Calculated properties

B2GP-PLYP-D3(BJ)//ωB97X-D3(BJ) run on NiFCl → NiCl + F (gas phase) (remark: not checked against measurements; spin-contaminated; an electronic state is unsure) finished: bond dissociation energy (BDE) at 0 K = 5.23 eV
r2SCAN + defect scattering theory run on cobalt monosilicide (P213, #198), Sb_{Si} defect (remark: not checked against measurements; only the initial slope, as a whole at.% may add far less; may not be converged with the cell's size) finished: dilute-limit defect resistivity per at.% = 71.8 μΩ cm per at.%